YMnAsN in Pmmn, #59
functional: r2SCAN
mean atomic volume: 20 Å³/atom

Y2Fe3NiGe2Si2 in C2
functional: r2SCAN
mean atomic volume: 16 Å³/atom